Computed values

Q: What does HSE give for CaIrF6·2H2O [P21/c]?
A: The calculated VBM–CBM gap is 2.2 eV.

Q: What does r²SCAN give for BiNbO4 [I41/a]?
A: The Nb NQCC (absolute value) is 61.2 MHz, the highest pure quadrupole resonance frequency of niobium is 10.2 MHz, the O-site V_zz is -2.69 ×10²¹ V/m², the asymmetry parameter of the electric field gradient at O is 0.25, the O NQCC (absolute value) is 1.67 MHz and the highest pure quadrupole resonance frequency of oxygen is 0.494 MHz.